Simulation summary

Sr2Pd6InSb (No. 12) by r2SCAN → Sr 4d contribution to N(E_F) in states per eV per Sr atom 0.20, Pd 4d contribution to N(E_F) in states per eV per Pd atom 0.32, In 5s contribution to N(E_F) in states per eV per In atom 0.021, In 5p contribution to N(E_F) in states per eV per In atom 0.57, Sb 5s contribution to N(E_F) in states per eV per Sb atom 0.041, Sb 5p contribution to N(E_F) in states per eV per Sb atom 0.88
DyPdAs (No. 62) by r2SCAN → Dy 5d contribution to N(E_F) in states per eV per Dy atom 0.030, Pd 4d contribution to N(E_F) in states per eV per Pd atom 0.007, As 4s contribution to N(E_F) in states per eV per As atom 0.00, As 4p contribution to N(E_F) in states per eV per As atom 0.005
YZrCu (No. 63) by r2SCAN → Y 4d contribution to N(E_F) in states per eV per Y atom 0.80, Zr 4d contribution to N(E_F) in states per eV per Zr atom 0.79, Cu 3d contribution to N(E_F) in states per eV per Cu atom 0.11
MoMnIrSi (F-43m) by r2SCAN → Mo 4d contribution to N(E_F) in states per eV per Mo atom 0.54, Mn 3d contribution to N(E_F) in states per eV per Mn atom 0.13, Ir 5d contribution to N(E_F) in states per eV per Ir atom 0.26, Si 3p contribution to N(E_F) in states per eV per Si atom 0.079